Simulation summary

Ti replacing Al at the coincidence heterointerface of NiAl(110) and the Si-terminated (111) face of 3C-SiC, Γ = 1/1.16 atoms/nm², 10:14 interface supercell, twisted by 10.9°, SiC lattice strained 1.4% and -0.6% | DFT-PBEsol (remark: the same calculation in r2SCAN missed its lab check; an idealized interface, with no sites tried inside the SiC; includes a transfer of charge that parted faces wouldn't have) | Rice-Wang change in cleavage work per impurity atom (negative when embrittling), impurity left on the SiC side of the cleaved interface 2.30 eV
2H-MoTe2 in P6_3/mmc, hexagonal, Br_Te center | r2SCAN+rVV10 | no. of unpaired e⁻ (charge +1) 0.0 | no. of unpaired e⁻ (charge 0) 1 | local magnetic moment on the Br atom in charge state 0, within its PAW sphere 0.02 μ_B
Ge(001)-(2×1):H surface, apart from the reacting sites, reaction BCl3(g) → BCl2* + Cl* (dissociative adsorption; BCl2 goes to the Ge atom and Cl to the Sn atom) at the two atoms of one dimer (bare Ge and bare Sn), A = 2.56 nm² per surface cell | r2SCAN+rVV10 | interatomic distance of the newly created B-Ge bond in the reaction product 2.04 Å | interatomic distance of the newly created Cl-Sn bond in the reaction product 2.37 Å
β-phase Si3N4 (0001) surface with areal densities of 6.0 NH2/nm² and 6.0 NH/nm², band of the antisymmetric Si-N stretch of NH bonded to two Si (one mode per cell) at the reacting site before the step Mo(CO)6 → Mo(CO)5* + CO, in-plane cell area of 1.5 nm² | DFT-PBEsol | ⟨d⟩ of the stretching bonds 1.718 Å
O3 adsorbate on a clean InAs(110) substrate, undissociated, 0.64 molecules/nm² | r2SCAN+rVV10 (remark: this method missed its lab check; at best metastable, as a reacted form is lower in r2SCAN+rVV10; a bond of the surface opens) | adsorption energy (negative if bound) -2.32 eV
As segregated to the coincidence interface between Mo(001) and TiN(001), Γ = 1/0.79 atoms/nm², 8:9 interface supercell, twisted by 45°, TiN lattice strained -0.7% and -0.7% | DFT-r2SCAN (remark: not checked against measurements; an idealized interface, with no sites tried inside the TiN) | segregation energy at the preferred site with respect to the substitutional position in bulk Mo (negative = exothermic) -2.22 eV
W segregated at the Σ7 (321)[-111] symmetric tilt grain boundary in fcc Cu, one solute per 0.96 nm² of boundary area | RPBE (remark: the same calculation in r2SCAN missed its lab check) | segregation energy at the preferred site with respect to the substitutional position in bulk Cu (negative = exothermic) -0.34 eV
reconstructed OH-terminated amorphous InGaZnO4 after addition of HF at 3.4 per nm², recoil ejection of Zn from the surface, kick along the outward normal to the Zn atom, which has 3 Zn-O and 1 Zn-F bonds to the surface and lies 1.29 Å below the highest atom, 1.16 nm² cell at 0 K, one trajectory after a recoil of 10.38 eV, the departing fragment being the kicked atoms with any ligands that hung on them, less any that have broken away | r2SCAN molecular dynamics (remark: may be off, as the trajectory didn't conserve energy well; a learned potential made the glass) | total on-site magnetic moment of the departing fragment's atoms at 10.3 fs 0.00 μ_B | total on-site magnetic moment of the departing fragment's atoms at 19.3 fs 0.00 μ_B | total on-site magnetic moment of the departing fragment's atoms at 29.8 fs 0.00 μ_B | total on-site magnetic moment of the departing fragment's atoms at 41.8 fs 0.00 μ_B | total on-site magnetic moment of the departing fragment's atoms at 58.3 fs 0.00 μ_B | total on-site magnetic moment of the departing fragment's atoms at 104.82 fs 0.00 μ_B
perovskite-phase BaTiO3 with Sr occupying 1 of the Ba sites and Zr occupying 1 of the Ti sites in 8 formula units, one stress-free SQS supercell, R3m symmetry, apc ≤ bpc ≤ cpc | DFT (LDA) (remark: not checked against measurements) | cell length a 3.968 Å | unit-cell edge length b 3.968 Å | unit cell parameter c 3.968 Å | V_cell/Z 62.47 Å³ | average bond angle at the anions bridging octahedra 173.9 ° | maximum absolute deviation of the lattice angles α, β, γ from 90° 0.1 °
hydroxylated α-Al2O3(0001), with 15.3 bridging OH per nm², band of the antisymmetric Al-O stretch of OH bonded to three Al (mixed with the skeletal bend at Al bonded to six O; one mode per cell) at the reacting site after the step O-SiMe3* + AlMe3 → O-AlMe2* + SiMe4 (earlier: SiMe3(NMe2) binds at O-H and loses NMe2 as HNMe2), 1.4 nm² cell | rev-vdW-DF2 (remark: such values missed their lab check in r2SCAN+rVV10; the product may have lower forms; less sure, as it couples to atoms that were held) | band position (harmonic approximation) 620 cm⁻¹
IrH(PF3)4 adsorbed on Si-terminated IrSi(011) (axes b < a < c) precovered with 5.1 Cl per nm², 1.57 nm² cell | optB88-vdW//rev-vdW-DF2 (remark: a rough estimate, and no saddle; the path's top lies elsewhere) | energy for the molecule to squeeze through the adlayer, with the gas-phase molecule as zero 0.52 eV
diamond-cubic Ge, nearest-neighbor P_Ge–Sn_Ge pair, at the measured lattice, charge +1, atom: Ge with 1 P at 2.41 Å and 3 Ge at 2.45 to 2.47 Å, 2.4 Å from the defect | DFT-r2SCAN | net Bader charge on Ge in the ground state 0.16 e | defect-induced change in the Bader charge on germanium 0.16 e
clean anatase TiO2(101), band of the Ti-O stretch of O bonded to Hf and two Ti (mixed with the symmetric Hf-O stretch of O bonded to Hf and two Ti; one mode per cell) at the reacting site after the step HfCl4 → HfCl3* + Cl*, in-plane cell area of 1.2 nm² | DFT-PBEsol (remark: such values missed their lab check in r2SCAN+rVV10; the product may have lower forms) | band position (harmonic approximation) 670 cm⁻¹
CH3C(CH2)N* → CH3C(CH)N* + H* on the Ni/Si-terminated NiSi(010) surface (lattice parameters b < a < c) | rev-vdW-DF2 | TS C···H distance (bond cleavage) 1.80 Å | transition-state imaginary-mode wavenumber with immobile slab atoms, sign dropped 795 cm⁻¹ | net adsorbate charge at the transition state from Bader analysis -1.57 e | zero-point vibrational energy correction to the forward reaction barrier -0.16 eV
AlSb:C (F-43m, N_C = 5.4×10²⁰ cm⁻³, 3.12% of Sb sites), ordered doping with neutral centers, lattice parameters constrained to undoped r2SCAN+rVV10 values, excluding spin-orbit coupling | HSE06 on r2SCAN geometries (remark: not checked against measurements) | EV − EF 0.148 eV | EC − EF 1.810 eV
Pb2ZrTiO6 in R3m, rhombohedral, Fe_Ti center | DD-RSH-CAM (remark: this method missed its lab check) | most positive stable charge state 1 e
the first transition state in the aqueous cleavage of the Si-N bond of SiF3-NHBH2 (a cluster model of SiBN) by OH⁻, 3 further explicit waters, etchant at 1 mol/L, associative path; at this point: Si-O forms and H transfer | B3LYP-D4/C-PCM | distance between the central Si and the leaving N 1.685 Å | imaginary frequency (absolute value) 51 cm⁻¹ | bond-forming Si–O distance 2.815 Å | angle between the incoming and leaving groups at the reaction center 77 °
Ni impurity at the bcc Mo Σ5 (210)[001] symmetric tilt GB, on Mo sites, solute coverage 1.13 atoms/nm² | LAK + Landauer transport (remark: the same calculation in r2SCAN missed its lab check on pure metals' clean boundaries; may not be converged) | solute-induced increase in specific grain boundary resistance -0.030 fΩ m² | ASR (area-specific resistance) 0.961 fΩ m² | average electron reflection coefficient 52.9 % | Landauer conductance divided by cross-sectional area 0.5498 ×10¹⁵ S/m²
first intermediate in the aqueous cleavage of the Si-Si bond of SiH3-SiH3 (a cluster model of silicon) by F⁻, 4 further explicit waters, etchant at 1 mol/L, associative path; at this point: adduct | ωB97M-V/SMD//B3LYP-D4 | bond order (Wiberg) of the Si–Si linkage to the departing fragment 0.98 | IAO partial charge of the central Si 0.56 e | leaving Si atom charge (IAO) 0.33 e | WBI(Si–F, new bond) 0.27
amorphous Al3O3N, reaction Al-N + NH3 → Al-NH2 + H-N of one molecule with one Al-N bond, at one 1.88 Å bond picked for a low transition state and for a low product, with the attacked Al bonded to 4 O and 1 N, and the leaving N to 4 Al at angles of 89°, 109° and 110° to the bond | r2SCAN on r2SCAN+rVV10 geometries (remark: barely checked against measurements; a learned potential made the glass; other bonds change too; probably about 0.2 eV too low, to judge by coupled cluster on molecules; the search is unsure in glasses with a metal; includes the molecule's move from another atom, where it may react more easily; the attacked bond doesn't fully break) | Ea (from the molecule's lowest state next to the bond) 0.86 eV
MgZnO2 in Pmc21, Mo on Zn's site, an ordered alloy | DFT-HSE06 (remark: this charge state isn't settled) | minimum Mo–O interatomic distance in charge state 0 1.96 Å | molybdenum displacement from the lattice site in the 0 charge state 0.36 Å
ordered GeSe0.25S0.75 in P-1, triclinic, Si_Se center, atomically ordered alloy | DD-RSH-CAM | minimum Si–S interatomic distance in charge state +4 2.18 Å | silicon displacement from the lattice site in the +4 charge state 2.26 Å | minimum Si–S interatomic distance in charge state +2 2.24 Å | silicon displacement from the lattice site in the +2 charge state 1.11 Å | minimum Si–S interatomic distance in charge state +1 2.27 Å | silicon displacement from the lattice site in the +1 charge state 1.05 Å
HfO2 in Pca2_1, orthorhombic, N_O center, charge +3, at a 3-fold site of O, C1 symmetry, atom: the defect's N, with 2 O and 3 Hf as neighbours | DFT-r2SCAN | highest single-atom vibrational wavenumber with all other atoms frozen 802 cm⁻¹ | Einstein wavenumber along the intermediate principal axis (all other atoms fixed) 695 cm⁻¹ | Einstein wavenumber along the softest principal axis (all other atoms fixed) 480 cm⁻¹
alpha-quartz SiO2, nearest-neighbor Ge_Si–S_O pair, charge +1, spin 1/2, about C1 symmetry, nucleus: Ge with 3 O at 1.70 to 1.72 Å and 1 S at 2.25 Å, part of the defect, 2.25 Å from the atom with the most spin | PBEsol on HSE06 geometries | ⁷³Ge NQCC (eQV_zz/h) -35.6 MHz | Voronoi spin population of the atom -0.002 electrons